Computed values

| formula | space group | theory | result |
|---|---|---|---|
| La2AlO3N | I4mm | r2SCAN+D4 | ρ 6.76 g/cc; formation energy ΔE_cp relative to the most competing phases 40 meV/atom |
| CsRuO3 | Pmmn | r2SCAN | ρ 5.20 g/cc; formation energy ΔE_cp relative to the most competing phases 4 meV/atom; cohesion energy 4.50 eV atom⁻¹ |
| (SOBr2)(SO2Cl2) | P1 | r2SCAN+D4 | ρ 2.54 g/cc; formation energy ΔE_cp relative to the most competing phases 22 meV/atom |
| tetragonal Ba2CoSi2O7 | - | r2SCAN+U | ρ 4.53 g/cc; formation energy ΔE_cp relative to the most competing phases -19 meV/atom |
| TaMoSe4 | P-6m2 | r2SCAN+rVV10 | ρ 7.63 g/cc; formation energy ΔE_cp relative to the most competing phases 14 meV/atom; cohesion energy 5.02 eV atom⁻¹; electronic density of states at the Fermi level N(E_F) 0.25 per eV per atom |
| Y2CrH6 | Fm-3m | PBE | ρ 4.58 g/cc; cohesion energy 3.40 eV atom⁻¹ |
| Sr2GeN2 | P42/mbc | r2SCAN | ρ 4.91 g/cc; formation energy ΔE_cp relative to the most competing phases -12 meV/atom; cohesion energy 4.23 eV atom⁻¹ |
| ZnIr2S4 | Fd-3m | r2SCAN | ρ 7.69 g/cc; formation energy ΔE_cp relative to the most competing phases 3 meV/atom; cohesion energy 4.57 eV atom⁻¹ |
| LaGdFe2O6 | Pmc2_1 | r2SCAN+U | ρ 7.03 g/cc |
| K2CaMgP2 | Ibam | r2SCAN | ρ 2.02 g/cc; formation energy ΔE_cp relative to the most competing phases 14 meV/atom; cohesion energy 2.92 eV atom⁻¹ |
| U4BeSi3 | I4/mcm | r2SCAN | ρ 11.48 g/cc; cohesion energy 5.21 eV atom⁻¹; electronic density of states at the Fermi level N(E_F) 1.04 per eV per atom |
| La3HgN | Pm-3m | PBE | ρ 7.85 g/cc; formation energy ΔE_cp relative to the most competing phases -63 meV/atom; cohesion energy 4.41 eV atom⁻¹; electronic density of states at the Fermi level N(E_F) 0.84 per eV per atom |